Simulation summary

[MACE-MPA-0 (machine-learned potential)] ZrScAg6 (P-6m2): polycrystalline shear modulus in the Voigt-Reuss-Hill approximation = 31.45 GPa, Hill-averaged Young's modulus = 84.00 GPa, stiffness matrix element C11 = 116.1 GPa, stiffness matrix element C12 = 71.06 GPa, stiffness matrix element C13 = 57.18 GPa, stiffness matrix element C33 = 167.5 GPa
[GGA-PBE] NaLi3C2O6 (C2/m): average volume per atom = 12 Å³/atom